Computed values

We ran DFT (r2SCAN) on tetragonal Fe7Co [P4/mmm] and found that its vibrational contribution to the free energy at 50 K is 42 meV atom⁻¹, its vibrational contribution to the free energy at 100 K is 40 meV atom⁻¹, its vibrational contribution to the free energy at 200 K is 29 meV atom⁻¹, its vibrational contribution to the free energy at 298 K is 7 meV atom⁻¹, its vibrational contribution to the free energy at 600 K is -100 meV atom⁻¹ and its vibrational contribution to the free energy at 1000 K is -302 meV atom⁻¹.